DFT results

Within DFT (r2SCAN), TaIr3Ga2 (space group P4/mmm) is found to have a mean Bader basin volume (Ta) of 12.9 Å³, a mean Bader basin volume (Ir) of 18.2 Å³ and a mean Bader basin volume (Ga) of 9.6 Å³.
Within DFT (r2SCAN), Hf2Zn3Ga3 (space group Pmmm) is found to have a mean Bader basin volume (Hf) of 14.6 Å³, a mean Bader basin volume (Zn) of 15.5 Å³ and a mean Bader basin volume (Ga) of 17.6 Å³.
C15H16AgN3O3S (space group P-1) was studied in r²SCAN+rVV10, where its mean Bader basin volume (Ag) equals 20.7 Å³, its mean Bader basin volume (C) equals 9.6 Å³, its mean Bader basin volume (O) equals 16.7 Å³, its mean Bader basin volume (N) equals 13.0 Å³, its mean Bader basin volume (H) equals 6.0 Å³ and its mean Bader basin volume (S) equals 21.2 Å³.
GdRhSi (space group Pnma) was studied in DFT (r2SCAN), where its mean Bader basin volume (Gd) equals 16.8 Å³, its mean Bader basin volume (Rh) equals 20.8 Å³ and its mean Bader basin volume (Si) equals 17.1 Å³.
PrMgSn (space group Pnma) was studied in DFT (r2SCAN), where its mean Bader basin volume (Pr) equals 25.6 Å³, its mean Bader basin volume (Mg) equals 8.8 Å³ and its mean Bader basin volume (Sn) equals 48.0 Å³.
Sc3MnGa2 (space group Cmmm) was studied in DFT (r2SCAN), where its mean Bader basin volume (Sc) equals 12.4 Å³, its mean Bader basin volume (Mn) equals 23.2 Å³ and its mean Bader basin volume (Ga) equals 26.5 Å³.
Pd3PtSb (space group C2/m) was studied in DFT (r2SCAN), where its mean Bader basin volume (Pd) equals 15.8 Å³, its mean Bader basin volume (Pt) equals 18.1 Å³ and its mean Bader basin volume (Sb) equals 16.6 Å³.
CsGaS3 (space group P21/c) was studied in r²SCAN+rVV10, where its mean Bader basin volume (Cs) equals 38.3 Å³, its mean Bader basin volume (Ga) equals 11.8 Å³ and its mean Bader basin volume (S) equals 30.4 Å³.